Calculated properties

With r2SCAN, we obtain for CaLaRh2 (P4/mmm) a plasma frequency of 4.98 eV, a rms Fermi velocity of 7.75 ×10⁵ m/s, a resistivity times mean free path of 15.5 ×10⁻¹⁶ Ω m², a lowest plasma frequency of 3.81 eV, a highest plasma frequency of 5.47 eV and a resistivity times mean free path along best axis of 13.0 ×10⁻¹⁶ Ω m².

With r2SCAN, we obtain for Li2CdSiO4 (Pmn21) a gap slope with pressure of 24.9 meV/GPa, a calculated gap slope with log volume of -2.08 eV, a calculated least direct gap slope with log volume of -4.71 eV and a hydrostatic bulk modulus of 83.4 GPa.

Calculations on Sr3Au4Si2 (C2/m) with r2SCAN yield a width of hyperbolic range of 0.00 eV and a mean interband ε2 from 800 to 2500 nm of 40.

Calculations on Na2MgSnBr6 (R3) with r²SCAN+rVV10 yield a distance to the next valence band of 0.92 eV.

With r2SCAN, we obtain for Ba2ZnNbO6 (Fm-3m) an electrons per atom (filled shells, O 2p) of 5.1 and a band centre from the Fermi level (filled shells, O 2p) of -1.81 eV.

Calculations on FrBeCl3 (C2/m) with r²SCAN+rVV10 yield a calculated band gap of 6.2 eV.

Calculations on Co5Ir (C2/m) with r2SCAN yield an elastic constant (C11) of 323 GPa, an elastic constant (C12) of 172 GPa, an elastic constant (C13) of 160 GPa, an elastic constant (C22) of 292 GPa, an elastic constant (C23) of 185 GPa and an elastic constant (C33) of 317 GPa.

Calculations on LuFeB4 (Pbam) with r2SCAN yield an electrons per atom (filled shells, Lu 5d) of 2.2, a band centre from the Fermi level (filled shells, Lu 5d) of -4.72 eV, an electrons per atom (filled shells, Lu 4f) of 14, a band centre from the Fermi level (filled shells, Lu 4f) of -4.44 eV, an electrons per atom (filled shells, Fe 3d) of 6.7 and a band centre from the Fermi level (filled shells, Fe 3d) of -2.61 eV.